Task: estimate the rev-vdW-DF2 result for the reaction Rh(CH2CHCHCH2)(Cp)* → Rh(CH2CHCHCH2)* + (Cp)* on Rh(211) precovered with 7.9 O per nm² (surface cell area 1.78 nm²) (remark: the layer rearranges into a higher form than its reference, and a lower one may exist; the saddle is mainly another motion than the bond's breaking).
Answer: TS Rh···C distance (bond cleavage) 2.24 Å, magnitude of the imaginary vibrational wavenumber at the saddle point, slab kept rigid 44 cm-1, net Bader charge of the adsorbate at the transition state 0.49 e and zero-point energy contribution to the forward activation barrier -0.04 eV